1. a-InGaZnO (In:Ga:Zn = 1:1:2), O atom (of a hydroxyl; neighbours Zn at 2.00 Å (which has 4 O), Zn at 2.05 Å (3 O), Zn at 2.05 Å (6 O); H at 0.980 Å; 0.98 Å from the defect) at interstitial H (charge -1; as a hydroxyl; nearest metals Zn at 2.5 Å, Zn at 2.5 Å, Zn at 2.7 Å, Ga at 2.8 Å and In at 3.1 Å): LAK ΔSCF on r2SCAN geometries (remark: a learned potential made the glass; it may ionize in a larger cell; metals trap two of the electrons, and in HSE06 such forms are almost never as stable as charge +1; includes a lasting rearrangement of the glass; without the cell's charged background, about 0.2 eV higher per unit of positive charge) EB(O 1s) − ⟨EB(O 1s, defect-free film)⟩ 0.80 eV